First-principles data

## TlAsSe2 [No. 160], on the lattice of TlAsTe2
DFT (r2SCAN) results
remark: without LO-TO splitting
top optical phonon: 180 cm⁻¹

## CdS [No. 160], +0.75% biaxial strain in the (0001) plane
DFT (r2SCAN) results
energy relative to the unstrained cell: 0.845 meV/atom
mean in-plane stress, positive in tension: 0.706 GPa

## Sn2Mo2SSe7 [No. 156], on the lattice of Ti2Mo2SSe7
HISS results
calculated band gap: 0.00 eV

## L12 MnNi3, +1.6% biaxial strain in the (001) plane, other dimensions held
TM results
net moment: 1.31 μB per atom
expt.: unstrained MnNi3 (Cu3Au type (L1_2), Pm-3m): saturation moment per atom 1.02 μB

## Al2BP2As [No. 156]
DFT (LDA) results
remark: doubtful
static permittivity: 11.1

## HfTiAgCu [P4mm]
DFT-PBEsol results
lowest optical phonon at the zone centre (negative if imaginary): 118.9 cm⁻¹
resistivity from phonons at 300 K (in the basal plane): 15.08 μΩ cm
resistivity from phonons at 300 K (along c): 19.82 μΩ cm
electron-phonon coupling constant λ: 0.266
electrons' mean free path at 300 K: 7.704 nm

## Rb2PtS2 [Immm]
DD-RSH-CAM results
calculated band gap: 3.25 eV

## LiInSeS [No. 24]
SevenNet-l3i5 (machine-learned potential) results
lowest optical phonon at the zone centre (negative if imaginary): 74.58 cm⁻¹